Calculated properties

Task: estimate the transition-state theory on rev-vdW-DF2//r2SCAN+rVV10 result for the reaction [C5H7O2]* + Mo(PhEt)2 → [C5H7O2]Mo(PhEt)* + PhEt (Mo(PhEt)2 = bis(ethylbenzene)molybdenum) at a full inhibitor layer of acetylacetone (enol) (bound by Hacac → C5H7O2* + ½ H2; 3.3 per nm²) on bare (110) face of molybdenum (supercell area 1.54 nm², p_gas = 10 Pa) (remark: not checked against measurements; from a constrained structure, not a true saddle; the true top may be higher; with estimated vibrations).
Answer: Arrhenius parameter Ea for the rate constant from the adsorbed state at 250 °C 1.44 eV, log10 of the first-order rate constant for reaction of the adsorbed species, in s⁻¹, at 250 °C -1.4 and log10 of the reactive sticking probability at 250 °C -18.7

Task: estimate the ωB97X-D3(BJ) result for the gas-phase protolysis Ir(C2H4)2Cp + CH3OH → Ir(C2H4)2(CH3O) + CpH.
Answer: length of the reacting Ir–C bond in the first reactant 2.19 Å, Mayer bond order of the reacting Ir-C bond in the first reactant 1.98, Hirshfeld stockholder charge of the first reactant's iridium atom 0.20 e, second reactant's reacting H–O bond length 0.96 Å and Mayer's bond order for the reacting hydrogen-oxygen bond in the second-listed reactant 0.98

Task: estimate the rev-vdW-DF2 result for the loss of one H atom from adsorbed CH₂CHCH₂ to the Cu(111) surface, leaving CH₂CCH₂* and H* (remark: this method missed its lab check).
Answer: transition-state energy relative to the adsorbed reactant 1.57 eV

Task: estimate the DFT-HSE06 result for the point defect Ta_Si in zincblende SiGe (#216) (alloy with ordered site occupancies, energetically preferred defect structure taken separately for each charge) (remark: a charge isn't stable at this strain; not checked against measurements).
Answer: (+1/0) charge transition level above the VBM at +1.5% hydrostatic volume change -0.017 eV and ε(+1/0) − E_VBM at +2% (001) biaxial strain, lowest-energy orientation -0.226 eV

Task: estimate the scalar-relativistic ωB97M-V result for an isolated neutral He–Xe atom pair (lowest electronic state found, head-on collision, vs. center-of-mass energy) (remark: the same calculation in r2SCAN missed its lab check on noble gases' repulsion below 80 eV).
Answer: distance of closest approach at 1000 eV 0.2927 Å and distance of closest approach at 3000 eV 0.1684 Å

Task: estimate the PBE0-D3(BJ)//ωB97X-D3(BJ) result for the gas-phase EI fragmentation pathway GeH(NH₂) + e⁻ → [GeH]⁺ + NH₂ + 2e⁻ (remark: not checked against measurements).
Answer: thermochemical onset at 0 K 11.53 eV

Q: What does transition-state theory with Eckart tunneling on r2SCAN-D4//ωB97X-D3(BJ) give for the gas-phase reaction HCl + Si(OCH3)(OSiH3)3 → CH3OH + SiCl(OSiH3)3 (second reactant: a molecular model of a methoxy group; surface modeled: silica) (remark: not checked against measurements)?
A: The common logarithm of the high-pressure limiting rate coefficient in cm³ molecule⁻¹ s⁻¹ at 100 °C is -25.2, the common logarithm of the high-pressure limiting rate coefficient in cm³ molecule⁻¹ s⁻¹ at 200 °C is -23.0, the common logarithm of the high-pressure limiting rate coefficient in cm³ molecule⁻¹ s⁻¹ at 300 °C is -21.5 and the common logarithm of the high-pressure limiting rate coefficient in cm³ molecule⁻¹ s⁻¹ at 400 °C is -20.4.

Task: estimate the r2SCAN on r2SCAN+rVV10 geometries result for the reaction Si-Si + HF → Si-F + H-Si of one molecule with one Si-Si bond in a-Si:H with C_H = 10 at.% (simulation cell: H₁₂Si₁₀₈) (at one 2.43 Å bond picked for a low product, with the attacked Si bonded to 4 Si, and the leaving Si to 4 Si at angles of 62°, 91° and 119° to the bond) (remark: not checked against measurements; a learned potential made the glass; some cells of the glass have a lower form).
Answer: initial-state energy (molecule next to the bond) referenced to the free gas and the bare glass 0.08 eV